Simulation summary

Q: What does GGA-PBE give for monoclinic NbTaVO<sub>6</sub> (C2/m, No. 12)?
A: The magnetic moment per atom is 0.27 μ_B/atom.

Q: What does r²SCAN+rVV10 give for cubic TmMg<sub>3</sub> (Pm-3m, No. 221)?
A: The magnetic moment per atom is 0.39 μ_B/atom.

Q: What does GGA-PBEsol give for LaMnPS (P4/nmm)?
A: The magnetic moment per atom is 0.42 μ_B/atom.

Task: estimate the PW91 result for rhombohedral Fe<sub>2</sub>OSe (R-3m, No. 166) (remark: not the ground state).
Answer: magnetic moment per atom 1.56 μ_B/atom

Q: What does BLYP give for PdMn (P4/mmm)?
A: The magnetic moment per atom is 0.00 μ_B/atom.

Task: estimate the GGA-PBE result for hexagonal Co<sub>6</sub>Nb<sub>6</sub>TaC<sub>8</sub> (P6/m, No. 175).
Answer: magnetic moment per atom 0.00 μ_B/atom

Q: What does rSCAN give for triclinic Fe<sub>2</sub>SrP<sub>4</sub>O<sub>14</sub> (P-1, No. 2) (-3% (001) biaxial strain) (remark: not the ground state)?
A: The magnetic moment per atom is 0.48 μ_B/atom.

Q: What does r²SCAN give for monoclinic CoPd<sub>4</sub>PtSi<sub>3</sub> (Pm, No. 6)?
A: The magnetic moment per atom is 0.15 μ_B/atom.

Q: What does GGA-PBEsol give for cubic Cr<sub>4</sub>InAuS<sub>8</sub> (F-43m, No. 216) (FM)?
A: The magnetic moment per atom is 0.85 μ_B/atom.

Task: estimate the r²SCAN result for tetragonal Cu<sub>3</sub>Ca<sub>2</sub>O<sub>4</sub>Cl<sub>2</sub> (I4/mmm, No. 139).
Answer: magnetic moment per atom 0.10 μ_B/atom

Task: estimate the r²SCAN+rVV10 result for tetragonal Fe<sub>4</sub>STe<sub>3</sub> (I4mm, No. 107) (at 3 GPa).
Answer: magnetic moment per atom 1.13 μ_B/atom

Q: What does r²SCAN give for trigonal CrInSrF<sub>6</sub> (P-31c, No. 163)?
A: The magnetic moment per atom is 0.33 μ_B/atom.

Task: estimate the GGA-PBE result for CoNiC2 (P4/mmm) (on the lattice of CoNiB2).
Answer: magnetic moment per atom 0.23 μ_B/atom

Task: estimate the LDA result for trigonal V<sub>2</sub>SeTe<sub>3</sub> (P3m1, No. 156).
Answer: magnetic moment per atom 0.16 μ_B/atom

Task: estimate the SCAN result for Co2PtNi (C2/m) (+3.6% biaxial strain in the (001) plane).
Answer: magnetic moment per atom 1.25 μ_B/atom

Task: estimate the r²SCAN result for MnGeS2 (C2/m) (-1% biaxial strain in the (001) plane).
Answer: magnetic moment per atom 0.00 μ_B/atom